First-principles data

| crystal | case | theory | remark | result |
|---|---|---|---|---|
| substrate-free Hf₀.₅Zr₀.₅O₂ film with a thickness of 6 cation layers, cut parallel to the (001) plane of the polar Pca21 crystal | polar axis c, Hf and Zr in alternate planes, 1×2 cell, with 2 × (OH⁻ added on the positive face and H⁺ added on the negative face), doped with 1 La for Hf and 1 F for O per 53 Å² cell, dopants in the middle layers | r²SCAN+rVV10 | not checked against measurements; includes a lasting rearrangement of the host; includes a rearrangement of a face | energy of solution of La from hexagonal La₂O₃ and HF, releasing monoclinic HfO₂ and H₂O -0.823 eV per La |
| freestanding rutile-type TiO₂ (P42/mnm) nanosheet with (110) faces and a thickness of 6 cation layers | 2x1 cell, bare film, La-doped at 2 Ti sites with 1 O vacancy, cell area 38 Å², dopants in the 2nd cation layer | LDA on r²SCAN+rVV10 geometries | not checked against measurements | solution energy (taking up hexagonal La2O3 and giving off rutile TiO2) 0.484 eV per La; change in vacuum-level discontinuity on dopant incorporation (surface near the dopants minus remote surface) 0.06 eV |